First-principles data

Calculations on MgCp2 adsorbed on β-Si3N4(0001) with 6.0 NH2 and 6.0 NH per nm² (coverage 0.67 per nm², intact) with rev-vdW-DF2//r2SCAN+rVV10 (remark: not checked against measurements; partly dissociated, with a bond stretched by over 18%) yield an adsorption energy (negative if bound) of -0.61 eV.